First-principles data

crystal & case & functional & remark & core-level Hf 4f7/2 binding-energy shift (relative to the substrate's own line) [eV] \\
\hline
hydroxylated m-HfO$_{2}$($\bar{1}$11) with terminal and bridging OH coverages of 2.3 and 2.3 nm⁻² & surface Hf atom (bonded to 7 O; 1.5 Å below the adsorbate-free surface's top heavy atom) beside intact adsorbed Ti(OMe)4, coverage 0.76 per nm² & HSE06 ΔSCF on r²SCAN+rVV10 geometries & its lab check passed, but had no case like this; a bond of the surface opens; less sure for a transition metal in a compound & -0.14 \\